trigonal Ti$_3$TaGa$_2$C$_2$ (space group P3m1, no. 156) | PET-OMat-S (machine-learned potential) | softest optical mode frequency at q = 0 (negative if unstable) 76.96 cm⁻¹
SrMg2SnSi (space group I4mm) | DFT (PBEsol) | softest optical mode frequency at q = 0 (negative if unstable) 72.71 cm⁻¹
orthorhombic Sc$_2$ZrNiAu$_2$Al$_3$ (space group Amm2, no. 38) | PET-OMat-S (machine-learned potential) | softest optical mode frequency at q = 0 (negative if unstable) 90.63 cm⁻¹
trigonal CdHgSSe (space group P3m1, no. 156) | DFT-LDA | softest optical mode frequency at q = 0 (negative if unstable) 18.19 cm⁻¹
cubic Hf$_2$MoPd (space group Fm$\bar{3}$m, no. 225) | PET-MAD-S 1.6 (machine-learned potential) | softest optical mode frequency at q = 0 (negative if unstable) 137.3 cm⁻¹
trigonal Y$_2$ScN$_3$ (space group P$\bar{3}$m1, no. 164) | DFT (PBEsol) | softest optical mode frequency at q = 0 (negative if unstable) 132.5 cm⁻¹
trigonal Y$_3$Sb$_2$Se (space group P$\bar{3}$m1, no. 164) | DFT (PBEsol) | softest optical mode frequency at q = 0 (negative if unstable) 86.63 cm⁻¹
orthorhombic FeCo$_5$Al$_6$ (space group Cmmm, no. 65) | SevenNet-0 (machine-learned potential) | softest optical mode frequency at q = 0 (negative if unstable) 124.9 cm⁻¹
Cs2PbBr4 (space group C2/m) | PET-OMAD-S (machine-learned potential) | softest optical mode frequency at q = 0 (negative if unstable) 35.50 cm⁻¹
Sn3Se4 (space group C2/m) | DFT (PBEsol) | softest optical mode frequency at q = 0 (negative if unstable) 52.24 cm⁻¹
tetragonal TiCoNiCu (space group P4mm, no. 99) | EAM (force field) | softest optical mode frequency at q = 0 (negative if unstable) 183.5 cm⁻¹
hexagonal InAu$_2$Sb (space group P$\bar{6}$m2, no. 187) | MACE-MPA-0 (machine-learned potential) | softest optical mode frequency at q = 0 (negative if unstable) 42.78 cm⁻¹